r2SCAN+rVV10 gives Mg+Mo co-substituted ZrO2 with the tetragonal P42/nmc structure (cation-site fractions: 3.12% Mg, 3.12% Mo) (unstressed, disorder represented by a single Zr30MgMoO64 quasirandom cell) a mean bond length of molybdenum atoms of 1.799 Å.